Simulation summary

When the (100) surface of NbW2Mo4 (space group I4mm) (6.3 Å film) is calculated with HSE06 (remark: doubtful: the cells may differ in a second way, such as a distortion that only some of them made, so their differences needn't come from the stated change), the work function is 3.86 eV.

When the (100) surface of ZrCoSi (space group Pnma) (6.4 Å film) is calculated with r2SCAN, the work function is 4.62 eV.

We ran HSE03 on the (11-20) surface of CrMo3C2N2 (space group P3m1) (4.2 Å film) and found that its work function is 4.19 eV.

When an orthorhombic MnFe3PtPd(110) slab (space group Pmm2) (4.3 Å slab) is calculated with HSE06 (remark: doubtful), the work function is 4.26 eV.

When an orthorhombic YCo2AlC(100) slab (space group Cmcm) (5.7 Å slab) is calculated with r²SCAN+rVV10, the work function is 4.32 eV.

When the (10-11) surface of Nb3W2Mo2 (space group R-3m) (7.7 Å film) is calculated with HISS, the work function is 4.16 eV.

We ran r²SCAN+rVV10 on a rhombohedral RuCo6(10-11) slab (space group R-3) (12.4 Å slab) and found that its work function is 4.54 eV.

When an orthorhombic TaAlB(100) slab (space group Cmcm) (4.9 Å slab) is calculated with r2SCAN, the work function is 4.69 eV.